[r2SCAN] cubic Y₂O₃, missing O atom neighboring Hf substituting for Y, charge -1, on the Y site with 6 O at 2.25 to 2.33 Å, atom: Y with 5 O at 2.26 to 2.33 Å, 2.3 Å from the defect (remark: the vacancy's electrons may be shared out unevenly): ground-state Bader charge of Y = 1.61 e, Δq_Bader(Y) relative to the pristine bulk = -0.60 e
[r2SCAN] Y_W substitutional defect in amorphous Ru₄₆W₂₈N₂₆, mean over sites (remark: a learned potential made the glass): net atomic charge of Y from Bader analysis = 1.75 e, V_Bader(Y) = 12.5 Å3, atomic magnetic moment of Y = 0 μ_B, nearest-neighbor distance of Y = 2.23 Å
[r2SCAN] romarchite (SnO), Y substituting for Sn neighboring K substituting for Sn, charge 0, atom: Y with 4 O at 2.15 to 2.25 Å, part of the defect: ground-state Bader charge of Y = 2.12 e
[r2SCAN] an extra Y atom in amorphous Ta50Si20N30, relaxed from the largest voids, mean over sites (remark: a learned potential made the glass): QTAIM charge of Y at the saddle point of the hop with the smallest migration barrier = 1.64 e, QTAIM atomic volume of Y at the saddle point of the hop with the smallest migration barrier = 13.7 Å3, magnetic moment of Y at the easiest hop's saddle = 0 μ_B, dNN(Y) at the saddle point of the lowest-barrier hop = 2.25 Å
[r2SCAN] interstitial Y in amorphous Ta₅₀N₃₂O₁₈, relaxed from the largest voids, mean over sites (remark: a learned potential made the glass): QTAIM charge of Y at the equilibrium position = 2.13 e, QTAIM atomic volume of Y at the equilibrium position = 13.0 Å3, on-site magnetic moment of yttrium in its relaxed configuration = 0 μ_B, nearest-neighbour distance from Y at its equilibrium position = 2.20 Å
[r2SCAN] TiC (Fm-3m, #225), Y diffusion via vacancies, on Ti's site, paired with a vacancy of Ti: yttrium Bader net charge in the minimum-energy state = 1.67 e, magnetic moment of Y in the lowest-energy state = 0 μ_B, relaxation volume in the lowest-energy state = 7.9 Å3, minimum Y-C distance in the ground state = 2.30 Å
[r2SCAN] Ni3Si (Pm-3m), Y on Ni's site: q_Bader(Y) = 1.43 e, Y magnetic moment = 0 μ_B, relaxation volume ΔV_rel = 18.3 Å3, nearest Y–Ni separation = 2.58 Å, nearest Y–Si separation = 2.73 Å